Computed values

Calculations on the (001) GaPdSc surface (Pnma) (3.7 Å film) with DFT-r2SCAN yield a surface energy of 1.77 J/m².
Calculations on the (11-20) palladium monotelluride surface (R3m) (11.0 Å film) with DFT-r2SCAN yield a surface energy of 0.45 J/m².
Calculations on the (110) Ni₃La₂ surface (Cmce) (6.6 Å film) with vdW-DF (remark: doubtful: it includes the strain energy of another functional's geometry) yield a surface energy of 1.29 J/m².
Calculations on the (110) Zn₂Er surface (Imma) (3.7 Å film) with MACE-MPA-0 (machine-learned potential) yield a surface energy of 1.27 J/m².